Formula	Symmetry	System	Theory	Remark	Result
gaseous Bi(vinyl)	-	name: vinylbismuth	binary-encounter-Bethe (BEB) theory on Hartree-Fock orbitals with an ωB97M-V threshold	this method missed its lab check	peak electron-impact total ionization cross section (TICS) 10.2 Å²
gas-phase ion-pair formation e⁻ + CoCp(thf) → Co(thf)⁺ + Cp⁻ + e⁻	-	thf: tetrahydrofuran	ωB97M-V//ωB97X-D3(BJ)	not checked against measurements	thermochemical onset at 0 K 7.26 eV
amorphous SiO<sub>2</sub> after drying, with 1.4 free OH/nm² and exposed, strained Si centers	-	Al atom (in C2H6Al; bonded to 2 C, and to 2 O of the surface) of the adsorbed product of the step O-H* + AlMe3 → O-AlMe2* + CH4, surface coverage 0.69 nm⁻²	r2SCAN ΔSCF on r2SCAN+rVV10 geometries	not checked against measurements; one small patch, and a learned potential made the glass; the surface is metastable, as it has a lower form; the product may have lower forms	binding-energy shift ΔE<sub>B</sub> of the Al 2p3/2 level relative to Al with 3 C neighbors in gaseous Me3Al -0.28 eV; initial-state contribution to the Al 2p3/2 core-level binding-energy shift relative to Al bonded to 3 C in gaseous AlMe3 0.46 eV; core-hole screening contribution to the Al 2p3/2 BE shift, referenced to Al bonded to 3 C in gaseous Al(CH3)3 -0.74 eV
diamond-cubic Ge	Fd-3m	Ga on Ge's site next to Ga on Ge's site, net spin 1 μB at charge -1 and 0 μB at charge -2	HISS	the pair isn't bound at some charges	configuration coordinate displacement ΔQ for the -1/-2 transition 2.05 amu^½ Å; largest shift in atomic position between the relaxed -1 and -2 charge states 0.10 Å
zinc-blende GaAs	F-43m	Zn on Ga's site next to a vacancy of As, charge +1, spin 1/2, about Cs symmetry, nucleus: As with 4 Ga at 2.45 to 2.46 Å, 6.19 Å from the atom with the most spin	HSE06 hybrid DFT	this charge is never the stable one; the isotropic part lacks core polarization; in a test radical the isotropic part was over 25% off the all-electron value	smallest-magnitude principal value of the ⁷⁵As hyperfine tensor 23.5 MHz; arsenic-75 hyperfine tensor eigenvalue with the middle absolute value 24.3 MHz; arsenic-75 hyperfine tensor eigenvalue with the largest absolute value 36.6 MHz
gas-phase reaction CoCp2 + SiCl(OSiH3)3 → CoCpCl + Si(OSiH3)3(cyclo[CHCHCHCHCH])	-	second reactant: a molecular model of a chloride; surface modeled: silica	PBE0-D3(BJ)//ωB97X-D3(BJ)	not checked against measurements; part of the path wasn't followed, so the barrier may be higher	enthalpic barrier at 298 K from infinitely separated reactants along the doublet reaction path 146.6 kJ mol⁻¹
GaN (P63mc) with Zr on 1.39% of the Ga sites (6.1×10²⁰ cm⁻³)	-	periodic array of neutral dopants, at the undoped r2SCAN lattice, no spin-orbit coupling	TASK on r2SCAN geometries	the same calculation in HSE06 missed its lab check	band-filling shift of the absorption edge for as many electrons in the rigid bands of the dopant-free host 1.070 eV; optical effective mass of the undoped host in the rigid-band approximation at the same electron concentration 0.363 m₀; bare plasma energy for the same number of electrons in the rigid bands of the undoped host 1.52 eV
PbZr<sub>0.5</sub>Ti<sub>0.5</sub>O<sub>3</sub>(001) thin-film capacitor (polar tetragonal P4mm phase) with Rh-terminated RhAl(001) electrodes at zero bias (short circuit)	-	16 cation planes thick, ending in (Zr,Ti)O2 below and PbO above, ordered alloy, CsCl-type RhAl strained to fit the film, abrupt single-domain model, polarized away from the top interface	PBEsol with a finer k-mesh on r2SCAN+rVV10 geometries	the same calculation in HSE06 missed its lab check; the electrode is strained by up to 5.2%; a band edge is near the Fermi level in r2SCAN+rVV10, so carriers may spill into the film	n-type SBH (polarization away from the interface) 1.38 eV; n-type SBH (polarization into the interface) -0.13 eV; p-type SBH (polarization away from the interface) 1.04 eV; hole barrier height for polarization directed toward the interface 2.55 eV
hydroxylated m-HfO<sub>2</sub>(-111) with 2.3 terminal and 2.3 bridging OH groups per nm²	-	reaction Co(CO)3(NO) → Co(CO)2(NO)* + CO (neutral ligand's displacement), 1.31 nm² surface cell	transition-state theory on ωB97M-V//r2SCAN+rVV10	not checked against measurements; a higher saddle may lie on the way; its electronic state is in doubt; the products lie above the transition state	log10 r (r in s⁻¹ per free site), from the gas phase at 1 Torr and 100 °C 1.7; log10 r (r in s⁻¹ per free site), from the gas phase at 1 Torr and 200 °C 1.5; log10 r (r in s⁻¹ per free site), from the gas phase at 1 Torr and 300 °C 1.4; log10 r (r in s⁻¹ per free site), from the gas phase at 1 Torr and 400 °C 1.3
the gas-phase protolysis RhH(CO)4 + CH3C(O)OH → Rh(CH3C(O)O)(CO)4 + H2	-	-	ωB97X-D3(BJ)	-	distance between the newly bonded Rh and O atoms in the first product 2.04 Å; Rh–O Mayer bond order in the first product (new bond) 0.59; Hirshfeld atomic charge of rhodium in product 1 0.28 e; interatomic distance for the second product's new H-H bond 0.76 Å; bond order (Mayer) of the H-H bond created in the second product 1.00
solid Fe(C6H8P)(C5H5) (C6H8P has SMILES PCc1cc[cH-]c1)	-	crystalline molecular solid, P21/c symmetry, primitive-cell Z = 4	PBE0-D4//rev-vdW-DF2	the same calculation in rev-vdW-DF2 missed its lab check on differences between like compounds	magnitude of the static lattice energy (vibrations neglected) 89.0 kJ mol⁻¹; heat of sublimation at 298 K 84.1 kJ mol⁻¹; D4 London dispersion contribution to the sublimation energy (no vibrations) 92.1 kJ mol⁻¹
Al-doped ferroelectric orthorhombic ZrO<sub>2</sub> (Pca2_1, 12.5% of cation sites) with charge-compensating vacancies on 3.12% of the O sites and the dopants successively filling adjacent cation planes perpendicular to the a axis	-	zero stress, Zr<sub>28</sub>Al<sub>4</sub>O<sub>62</sub> supercell, lowest-energy unconstrained polarization switching path found for 32 formula units	HSE06 on r2SCAN+rVV10 geometries	the polar phase is strongly distorted	calculated bandgap (at the transition state) 4.95 eV
cubic Y<sub>2</sub>O<sub>3</sub>	-	(Hf<sub>Y</sub>–Ca<sub>Y</sub>) defect complex, charge +1, spin 1/2, on the Y site with 6 O at a mean 2.28 Å and the Y site with 6 O at a mean 2.28 Å, about C1 symmetry, nucleus: O with 4 Y at 2.22 to 2.37 Å, 2.99 Å from the atom with the most spin	PBEsol on HSE06 geometries	-	isotropic ¹⁷O hyperfine constant A<sub>iso</sub> -4.89 MHz; A<sub>dip</sub>(¹⁷O) (A∥ = A<sub>iso</sub> + 2A_dip) -11.1 MHz; ¹⁷O quadrupole coupling constant 1.20 MHz; N↑ − N↓ in the atom's Voronoi cell 0.073 electrons
α-Al2O3	R-3c	Ta on Al's site, charge +1, spin 1/2, about C1 symmetry, nucleus: Al with 6 O at 1.85 to 1.98 Å, 3.59 Å from the atom with the most spin	DD-PBE0 on HSE06 geometries	the isotropic part lacks core polarization	isotropic hyperfine parameter a for ²⁷Al 14.3 MHz; ²⁷Al anisotropic hyperfine constant b (A∥ = a + 2b) 1.05 MHz
attack of aqueous F⁻ that breaks the Si–Si bond of the SiGe cluster model Si(OH)<sub>3</sub>-Si(SiH<sub>3</sub>)(GeH<sub>3</sub>)<sub>2</sub>	-	extra explicit waters: 3, etchant: 1 M, mechanism: associative	r2SCAN-D4/SMD//B3LYP-D4	this method missed its lab check; the change with temperature is unreliable	log10 of the Eyring rate constant per bond (s⁻¹) at 80 °C and 1 M etchant 5.6
the reaction Rh(MeCp)(chd)* + O* → Rh(chd)* + cyclo[C(CH3)(O)CHCHCHCH]* on Rh(100)	-	chd: 1,3-cyclohexadiene	RPBE//rev-vdW-DF2	an adsorbed state has a lower form, perhaps behind a barrier; the path may rise further; only an estimate, as no saddle converged	ΔE‡ from the separately adsorbed reactants 0.48 eV
bare (111) surface of Cu<sub>2</sub>O	-	etch step CH2F2(g) → CH2F (on 1 Cu) + F (on 1 Cu), with the surface's Cu-Cu and Cu-Cu formed (CH2F2 breaking its C-F bond), 1.24 nm² surface cell	RPBE//r2SCAN+rVV10	not checked against measurements; a higher saddle may lie on the way; the saddle covers only a later part of the step; the surface is metastable, as it has a lower form	energy barrier from the adsorbed reactants to the transition state 1.46 eV; relative TS energy (separated reactants = 0) 1.60 eV; overall energy barrier (largest rise from any state to a later one) 1.60 eV
(10-10) face of β-Si<sub>3</sub>N<sub>4</sub> (4.5 NH<sub>2</sub> + 4.5 NH per nm²) after adsorption of 4.5 HF per nm²	-	1.32 nm² surface cell	r2SCAN+rVV10	-	number of broken back bonds per cell 0
*Ni(PF<sub>3</sub>)<sub>2</sub> → *Ni(PF<sub>3</sub>) + *PF<sub>3</sub> on the Al-terminated (100) facet of NiAl	-	-	RPBE//rev-vdW-DF2	the barrier may be far too high, as the top wasn't joined to the reactant; no saddle, as the path falls straight to the products	energy barrier of the proposed pathway from the adsorbed reactant 0.54 eV
4H-SiC	P63mc	Cl on C's site next to P on C's site, in its lowest form at each charge	HSE06 hybrid DFT	the pair may not be bound; not checked against measurements	change in defect formation energy at -1.5% volumetric strain under hydrostatic deformation, charge state +1, Fermi level at the VBM 547 meV; change in defect formation energy at +1.5% volumetric strain under hydrostatic deformation, charge state +1, Fermi level at the VBM -537 meV; E<sub>form</sub>(ε<sub>biax</sub> = -2%) − E<sub>form</sub>(ε<sub>biax</sub> = 0), (001) plane, q = +1, E<sub>F</sub> = E<sub>V</sub> 1318 meV; E<sub>form</sub>(ε<sub>biax</sub> = +2%) − E<sub>form</sub>(ε<sub>biax</sub> = 0), (001) plane, q = +1, E<sub>F</sub> = E<sub>V</sub> -1192 meV; change in defect formation energy at -1% strain under uniaxial stress along [100] for charge state +1, most favorable orientation, Fermi level at the VBM 281 meV; change in defect formation energy at +1% strain under uniaxial stress along [100] for charge state +1, most favorable orientation, Fermi level at the VBM -261 meV
Ru(0001), with a quarter layer of O in hcp hollows (2×2)	-	band of the antisymmetric Ti-N stretch of N bonded to two C and Ti (mixed with the rock of CH3 bonded to N; one mode per cell) at the reacting site after the step Ti(NMe2)4 → Ti(NMe2)3* + NMe2*, 1.0 nm² cell	rev-vdW-DF2	not checked against measurements; the product may have lower forms	infrared band strength per cell for out-of-plane polarisation 1.7 km/mol
the aqueous cleavage of the Si-O bond of Si(OH)3-OAl(OH)2(H2O) (a cluster model of a silicate of Al) by acid hydrolysis with H3O⁺	-	3 further explicit waters, etchant at 1 mol/L, associative path	ωB97M-V/C-PCM//B3LYP-D4	this method missed its lab check; includes the metal's uptake of water; the metal may hold too few waters; forms with a further bridge, which can be much lower, were left out	relative free energy of the product complex (PC) at 25 °C, with the sum of the isolated reactants set to zero -5.5 kJ mol⁻¹
the reaction Ir(CH2CHCH2)(CH2CCH2)* → Ir(CH2CHCH2)* + CH2CCH2* on Si-terminated IrSi(011) (axes b < a < c) precovered with 15.3 Si per nm²	-	1.57 nm² cell	rev-vdW-DF2	this method puts whole depositions too far uphill; the surface itself rearranges; an adsorbed state may be short-lived; the layer is metastable	surface reaction energy ΔE, each adsorbate in its own cell -1.64 eV
interstitial O<sub>2</sub> in amorphous InGaZnO_x (In:Ga:Zn = 2:1:3)	-	at a void-edge site hosting molecular O<sub>2</sub> (S = 1) at q = 0, one O coordinated to Zn at 2.39 Å and the other to no metal	HSE06 hybrid DFT	a learned potential made the glass; not checked against measurements, and a related check on crystals missed; one site in one model; includes a lasting rearrangement of the glass	trap depth E<sub>c</sub> − E<sub>t</sub> (0/2−) 0.75 eV; trap depth E<sub>c</sub> − E<sub>t</sub> (0/−) 0.79 eV; trap depth E<sub>c</sub> − E<sub>t</sub> (−/2−) 0.72 eV